Task: estimate the DFT-r2SCAN result for NiPt5Cu4Ga2 in C2/m (at 12 GPa).
Answer: lattice constant a 7.761 Å, lattice constant b 6.848 Å, lattice constant c 6.068 Å, density 15.51 g/cm³, mean distance to the nearest neighbour 2.553 Å and shortest distance from Ni to its first shell of neighbours 2.576 Å

Task: estimate the DFT-r2SCAN result for Ti3RuCoCu in P4mm.
Answer: lattice constant a 3.026 Å, lattice constant c 9.085 Å, density 7.330 g/cm³, mean distance to the nearest neighbour 2.608 Å and mean distance from Co to its 8 nearest neighbours 2.584 Å

Q: What does DFT-HSE06 give for MgCd5S2Te4 in P3m1 (at 6 GPa)?
A: The lattice constant a is 4.302 Å, the lattice constant c is 21.17 Å, the density is 5.681 g/cm³, the mean distance to the nearest neighbour is 2.582 Å, the shortest distance from Cd to its first shell of neighbours is 2.470 Å and the longest distance from Cd to its first shell of neighbours is 2.751 Å.

Q: What does DFT-r2SCAN give for CdZnIn4O8 in F-43m?
A: The lattice constant a is 9.070 Å, the density is 6.811 g/cm³ and the mean distance to the nearest neighbour is 2.126 Å.